{"formula": "gaseous FeCl(CO)4", "case": "name: tetracarbonylchloroiron", "xc": "ωB97X-D3(BJ)", "largest ∠C–Fe–Cl [deg]": 152}
{"formula": "gaseous FeCl(CO)3", "case": "name: tricarbonylchloroiron", "xc": "ωB97X-D3(BJ)", "remark": "a ground state's spin is unsure", "largest ∠C–Fe–Cl [deg]": 180}